Within r²SCAN, ordered MgS<sub>0.25</sub>Te<sub>0.75</sub> (#31) is found to have an E<sub>form</sub> of -1.20 eV/atom.